Calculated properties

| Crystal | Symmetry | System | Method | Remark | Result |
|---|---|---|---|---|---|
| CuAgSb2S4 | Pmn21 | - | HSE06 | - | m_h* (harmonic average over directions) 1.272 m₀; ΔE_mix vs. Pnma CuSbS2 and Pnma AgSbS2 7.405 meV/atom |
| Cu1 Rb2 S4 V1 (0 1 0) | Fddd | film thickness 6.6 Å | HSE06 | - | calculated bandgap 2.29 eV |
| Al1 C1 Nb1 | P4/nmm | - | HSE06 | - | calculated bandgap 0.00 eV |
| B2 Li3 O6 Sc1 | P2_1/c | Si(B) center, 1 of 8 replaced | r2SCAN+D3(BJ) | - | calculated largest spacing between adjacent energy levels near the Fermi level 3.637 eV; calculated energy of the lowest unoccupied state relative to the highest occupied state 1.520 eV |
| Co2 Pd1 Sc3 | P4/mmm | Ni(Co) center, 1 of 8 replaced | PBEsol | - | density of states N(E) averaged over approximately E_F ± 0.4 eV 0.600 states/eV per atom; spin polarization ratio near the Fermi energy 5.31 %; total spin magnetic moment of the cell 2.046 Bohr magnetons; maximum spin magnetic moment on a single atom 0.512 Bohr magnetons |
| H6 La1 Na1 Os1 | F-43m | Ca(Na) center, 1 of 8 replaced | r²SCAN | doubtful: the moment doesn't fit the electron count, so bands are partly filled on this k-mesh | total spin magnetic moment of the cell 0.771 Bohr magnetons; maximum spin magnetic moment on a single atom 0.029 Bohr magnetons |
| Hf1 Pt1 S6 Sn1 | Cm | - | rev-vdW-DF2 | - | enthalpy of formation -0.88 eV per atom |
| Ag2 Co1 Cu2 (0 0 1) | I4/mmm | film thickness 9.0 Å | r²SCAN | - | net magnetization 0.36 μB/atom |
| Cr1 Mo1 N4 Ta2 (11-20) | P-6m2 | film thickness 4.2 Å | HSE06 | - | calculated bandgap 0.00 eV |
| Ag1 Lu1 Sn1 | P31m | Ga(Sn) center (next to 3 Ag and 6 Lu), 1 of 9 replaced | HSE06 | - | energy of substitution 0.19 eV |
| Al1 Ca1 Mg1 Pt2 | I-4m2 | - | r²SCAN | - | unit-cell parameter a 4.113 Å; c 11.51 Å; density 8.217 g/cm3; ⟨d_NN⟩ 2.700 Å; shortest interatomic contact 2.577 Å |
| Ca3 S1 Te2 (10-10) | P6_3/mmc | film thickness 7.3 Å | HSE06 | - | ⟨d_NN⟩ 2.890 Å; film thickness (nucleus to nucleus) 7.911 Å; shortest interatomic contact 2.777 Å |
| Ge3 N8 Si3 | P-6 | Hf(Ge) center, 1 of 6 replaced | TASK | - | calculated largest spacing between adjacent energy levels near the Fermi level 4.463 eV; calculated energy of the lowest unoccupied state relative to the highest occupied state 4.463 eV |
| Ag3 F2 Se1 (0 1 0) | Immm | film thickness 5.2 Å | r²SCAN | - | density of states N(E) averaged over approximately E_F ± 0.2 eV 0.241 states/eV per atom |
| Au8 Bi1 In4 Sb3 | Fmm2 | - | BEEF-vdW | - | mean atomic volume 25.1 Å^3/atom |
| C3 N6 Sc1 Y1 | Cm | - | PBEsol | - | G_Hill 49.44 GPa; Young's modulus E in the Hill approximation 129.8 GPa; highest Γ-point phonon frequency of the simulation cell 2124 cm-1; ΔE_mix vs. C2/m Y2C3N6 and C2/m Sc2C3N6 10.48 meV/atom; Poisson's ratio (Voigt–Reuss–Hill average) 0.312; longitudinal wave velocity of the polycrystalline aggregate 7.406 km s⁻¹ |
| Ag1 Cu2 Ga1 S4 | I-42m | Si(Ga) center, 1 of 4 replaced | HSE06 | - | density of states N(E) averaged over approximately E_F ± 0.4 eV 0.506 states/eV per atom |
| Ag1 Cs2 Nb1 S4 (0 1 0) | Fddd | film thickness 10.6 Å | PET-MAD-S 1.6+D3(BJ) (machine-learned potential) | - | γ_surf 0.35 J m-2 |
| Al1 Ti2 | Pnma | - | MS-B86bl | - | density of states N(E) averaged over approximately E_F ± 0.4 eV 0.928 states/eV per atom |
| In2 Rh2 Zn1 (1 0 0) | P4/mbm | film thickness 13.0 Å | SevenNet-l3i5 (machine-learned potential) | - | γ_surf 1.39 J m-2 |
| Hf3 N1 Si1 (1 1 0) | Cmcm | film thickness 12.9 Å | PBEsol | - | density of states N(E) averaged over approximately E_F ± 0.2 eV 0.637 states/eV per atom |
| BaGaGe | P63/mmc | - | r²SCAN | - | unit-cell parameter a 4.331 Å; c 20.60 Å |
| TiIrCoGe | I-4m2 | (100) surface, 3.8 Å film | HISS | - | calculated bandgap 0.00 eV |
| Pd6Ag2B | Fm-3m | (111) surface, 9.3 Å film | HSE06 | doubtful: it includes the strain energy of another functional's geometry | γ_surf 1.09 J m-2 |